crystal & symmetry & case & method & calculated smallest direct gap [eV] \\
\hline
monoclinic ordered Hf0.25Zr0.75O2 & Pm & - & HSE06@PBE & 6.322 \\
CuPt-ordered GaAlAs2 & R3m & - & GW (G0W0 from PBE) & 1.737 \\
tetragonal Cs5Sr2As3 & I4/mmm & - & r2SCANh & 0.809 \\
cubic ordered Sn0.5Si0.5O2 & F-43m & P = 2 GPa & RPBE & 3.244 \\